First-principles data

CdTe (F-43m) with Na on 3.12% of the Cd sites (4.5×10²⁰ cm⁻³), periodic array of neutral dopants, at the undoped r2SCAN+rVV10 lattice, no spin-orbit coupling
functional: LAK on r2SCAN geometries
remark: not checked against measurements
number of free holes per dopant: 1

heavily doped GaP (F-43m) with 3.12% substitution of P by Ge ([Ge] = 7.7×10²⁰ cm⁻³), periodic array of neutral dopants, at the undoped r2SCAN lattice, no spin-orbit coupling
functional: TASK on r2SCAN geometries
remark: not checked against measurements
number of free holes per dopant: 1